Computed values

compound, system, theory, remark, adiabatic electron affinity [eV], anion vertical detachment energy [eV]
gaseous Mn(NH2)(CO)3, name: amidotricarbonylmanganese, B2GP-PLYP-D3(BJ)//ωB97X-D3(BJ), not checked against measurements; the double hybrid and the other functionals disagree; spin-contaminated, 0.66, 0.98